1. h-MgO: LDA energy relative to the rocksalt structure 78.37 meV/atom